We ran PET-MAD-S 1.6 (machine-learned potential) on SrAg2SiS3Se (P1) and found that its VRH shear modulus G is 17.35 GPa, its E_Hill is 46.04 GPa, its polycrystalline Poisson's ratio ν (Hill average) is 0.327, its polycrystalline longitudinal sound velocity is 3.815 km s⁻¹, its polycrystalline transverse sound velocity is 1.936 km s⁻¹ and its Debye temperature Θ_D from the average sound velocity is 228.1 K.

We ran PET-OMat-S (machine-learned potential) on Ti₄RuCu (P4/mmm, tetragonal) and found that its VRH shear modulus G is 63.06 GPa, its E_Hill is 163.6 GPa, its elastic modulus C11 is 244.9 GPa, its elastic modulus C12 is 79.95 GPa, its elastic modulus C13 is 103.3 GPa and its elastic modulus C33 is 162.1 GPa.

We ran Stillinger-Weber (force field) on ordered Cd₀.₂₅Zn₀.₇₅Te₀.₇₅S₀.₂₅ (Amm2, orthorhombic) and found that its VRH shear modulus G is 24.84 GPa, its E_Hill is 65.30 GPa, its highest phonon frequency at q = 0 for the cell used in the calculation is 408.7 cm-1, its energy relative to the composition-weighted average of CdZn₃S₄ and CdZn₃Te₄ in their Amm2 forms is 14.41 meV per atom, its polycrystalline Poisson's ratio ν (Hill average) is 0.315 and its polycrystalline longitudinal sound velocity is 4.094 km s⁻¹.

We ran PET-OMat-S (machine-learned potential) on Zr₄AuZn₃ (P4/mmm, tetragonal) and found that its VRH shear modulus G is 28.53 GPa, its E_Hill is 78.63 GPa, its elastic modulus C11 is 121.5 GPa, its elastic modulus C12 is 92.42 GPa, its elastic modulus C13 is 105.9 GPa and its elastic modulus C33 is 120.7 GPa.

We ran PET-OMat-S (machine-learned potential) on ZnSbSe (Pmn2₁, orthorhombic) (remark: doubtful: it relaxed to a cell whose proportions differ from the given one's by over 8%) and found that its VRH shear modulus G is 12.44 GPa, its E_Hill is 34.43 GPa, its polycrystalline Poisson's ratio ν (Hill average) is 0.384, its polycrystalline longitudinal sound velocity is 3.278 km s⁻¹, its polycrystalline transverse sound velocity is 1.424 km s⁻¹ and its Debye temperature Θ_D from the average sound velocity is 166.0 K.

When MgVO2 (C2/m) is calculated with MACE-MPA-0+D3(BJ) (machine-learned potential), the VRH shear modulus G is 84.38 GPa, the E_Hill is 219.5 GPa, the polycrystalline Poisson's ratio ν (Hill average) is 0.301, the polycrystalline longitudinal sound velocity is 8.260 km s⁻¹, the polycrystalline transverse sound velocity is 4.411 km s⁻¹ and the Debye temperature Θ_D from the average sound velocity is 675.0 K.

When MgAgPdZn (F-43m, cubic) is calculated with MACE-MPA-0 (machine-learned potential), the VRH shear modulus G is 24.33 GPa, the E_Hill is 66.69 GPa, the elastic modulus C11 is 95.83 GPa, the elastic modulus C12 is 80.63 GPa, the elastic modulus C44 is 50.22 GPa and the polycrystalline Poisson's ratio ν (Hill average) is 0.370.

When V₆NbMo (Amm2, orthorhombic) is calculated with MACE-MPA-0 (machine-learned potential), the VRH shear modulus G is 30.38 GPa, the E_Hill is 86.54 GPa, the polycrystalline Poisson's ratio ν (Hill average) is 0.424, the polycrystalline longitudinal sound velocity is 5.673 km s⁻¹, the polycrystalline transverse sound velocity is 2.056 km s⁻¹ and the Debye temperature Θ_D from the average sound velocity is 286.5 K.

When CuHg₂GaS₄ (I-4, tetragonal) is calculated with DFT (PBEsol), the VRH shear modulus G is 24.26 GPa, the E_Hill is 65.43 GPa, the elastic modulus C11 is 92.89 GPa, the elastic modulus C12 is 63.65 GPa, the elastic modulus C13 is 62.10 GPa and the elastic modulus C33 is 87.32 GPa.

When Rh₂ZnSi (P4/mmm, tetragonal) is calculated with MACE-MPA-0 (machine-learned potential), the VRH shear modulus G is 69.70 GPa, the E_Hill is 186.4 GPa, the elastic modulus C11 is 324.6 GPa, the elastic modulus C12 is 151.4 GPa, the elastic modulus C13 is 155.9 GPa and the elastic modulus C33 is 198.0 GPa.

When Mn₂OsSn (F-43m, cubic) is calculated with PET-OMat-S (machine-learned potential), the VRH shear modulus G is 36.05 GPa, the E_Hill is 89.90 GPa, the elastic modulus C11 is 67.55 GPa, the elastic modulus C12 is 55.05 GPa, the elastic modulus C44 is 92.35 GPa and the polycrystalline Poisson's ratio ν (Hill average) is 0.247.

We ran SevenNet-0 (machine-learned potential) on Sr2B2S5 (P1) and found that its VRH shear modulus G is 9.29 GPa, its E_Hill is 24.70 GPa, its polycrystalline Poisson's ratio ν (Hill average) is 0.329, its polycrystalline longitudinal sound velocity is 3.803 km s⁻¹, its polycrystalline transverse sound velocity is 1.920 km s⁻¹ and its Debye temperature Θ_D from the average sound velocity is 215.9 K.